Simulation summary

According to PET-OMAD-S (machine-learned potential), TlBi2 in P6/mmm has a formation energy of 0.0 eV/atom.